DFT results

crystal & space group & system & method & result \\
\hline
TaMo$_2$W$_3$ & P4/mmm & - & hybrid DFT (HSE06) & elastic stiffness c33 500.4 GPa; elastic stiffness c44 116.4 GPa; Poisson's ratio (Hill) 0.307; polycrystalline longitudinal sound velocity 5.424 km s⁻¹; shear sound speed (polycrystalline) 2.861 km s⁻¹; Θ$_D$ (elastic) 378.1 K \\
Ge$_2$N$_2$O & Cmc2$_1$ & -0.8% biaxial strain in the (001) plane & DFT (PBEsol) & calculated band-gap energy 2.82 eV \\
InP$_2$O$_4$Br & P4/mmm & - & DFT (r2SCAN) & lowest optical-branch frequency at the BZ center (negative for an imaginary mode) -461.7 cm-1 \\
Ca$_2$Pd & I4/mcm & - & DFT (PBEsol) & incompressibility 42 GPa \\
Ca2SnSb2 & Immm & - & MACE-MPA-0 (machine-learned potential) & VRH shear modulus G 20.59 GPa; E$_{Hill}$ 52.66 GPa; Poisson's ratio (Hill) 0.279; polycrystalline longitudinal sound velocity 3.676 km s⁻¹; shear sound speed (polycrystalline) 2.037 km s⁻¹; Θ$_D$ (elastic) 218.4 K \\
BaCaTe$_2$ & P4/mmm & - & LDA+SOC & calculated min. direct gap 1.101 eV \\
InAl$_3$SbAs$_3$ & P3m1 & - & hybrid DFT (HSE06) & calculated band-gap energy 1.19 eV \\
CdPb3SSeTe2 & Cm & - & hybrid DFT (HSE06) & formation energy -0.51 eV/atom \\
NbTaSi$_2$C$_4$ & P3m1 & -0.8% uniaxial strain along [11-20] & DFT (r2SCAN) & lowest optical-branch frequency at the BZ center (negative for an imaginary mode) 81.08 cm-1 \\
In2GaAl2Sb5 & R3m & - & DFT (r2SCAN) & formation energy -0.23 eV/atom \\
CdTl$_2$SiSe$_4$ & I$\bar{4}$2m & on the lattice of MgTl2SiSe4 & hybrid DFT (HSE06) & calculated min. direct gap 1.330 eV \\
cerium oxytelluride & P$\bar{3}$m1 & - & DFT (PBEsol) & elastic stiffness c13 58.79 GPa; elastic stiffness c33 163.0 GPa; elastic stiffness c44 63.58 GPa; maximum atom-resolved spin moment 0.763 μ_B; Poisson's ratio (Hill) 0.260; polycrystalline longitudinal sound velocity 4.775 km s⁻¹ \\
TiCuB & Cmcm & - & DFT (r2SCAN) & density of states within about 0.2 eV of the Fermi energy 0.328 states/eV per atom \\
PdAuCuIn & Pmmm & - & DFT (PBEsol) & V/N 15.7 Å³/atom \\
MgSc3Ru2 & P4/mmm & - & SCAN & V/N 18.8 Å³/atom \\
AgCu$_2$Ga & P4/mmm & on the lattice of RhCu2Ga & DFT-LDA & density of states within about 0.2 eV of the Fermi energy 0.264 states/eV per atom; Fermi velocity averaged over the Fermi surface 11.28 10⁵ m/s \\